{"formula": "O6 Pb2 Sc1 Ta1", "sg": "Pmm2", "case": "-2% (001) biaxial strain", "xc": "PBEsol", "me* [m₀]": 0.32}
{"formula": "Ba3 N2 O12 Si6", "sg": "P-3", "xc": "r2SCAN", "me* [m₀]": 0.51}